{"formula": "hafnium nickel silicide HfNi2Si2", "sg": "I4/mmm", "case": "+2% uniaxial strain along [001]", "xc": "revTPSS", "V/N [A^3/atom]": 13.2}
{"formula": "rhenium nitride Re3N", "sg": "P-6m2", "xc": "r2SCAN", "V/N [A^3/atom]": 12.2}